HSE run on C6H18I4N2Pb [P21/c] finished: computed smallest valence-to-conduction band separation at the same k-point = 2.81 eV, computed electronic band gap Eg with SOC included = 2.02 eV, computed minimum direct band gap with spin-orbit coupling = 2.02 eV
HSE run on BaPu2O6 [P-31m] finished: computed smallest valence-to-conduction band separation at the same k-point = 2.38 eV
HSE run on Nb4H3S8 [P-6m2] finished: computed smallest valence-to-conduction band separation at the same k-point = 0.74 eV
r2SCAN+rVV10 run on C16H20Cl2N4O4 [C2] finished: computed smallest valence-to-conduction band separation at the same k-point = 3.84 eV
HSE run on Ba2FeNbO6 [Fm-3m] finished: computed smallest valence-to-conduction band separation at the same k-point = 3.37 eV
HSE run on Rb2SnI6 [Fm-3m] finished: computed smallest valence-to-conduction band separation at the same k-point = 0.68 eV, computed electronic band gap Eg with SOC included = 0.54 eV, computed minimum direct band gap with spin-orbit coupling = 0.54 eV
HSE run on RbFeSeS [C2/m] finished: computed smallest valence-to-conduction band separation at the same k-point = 2.26 eV
HSE run on K2Pt(CN)4Cl2 [P21/c] finished: computed smallest valence-to-conduction band separation at the same k-point = 3.97 eV, computed electronic band gap Eg with SOC included = 3.97 eV, computed minimum direct band gap with spin-orbit coupling = 3.97 eV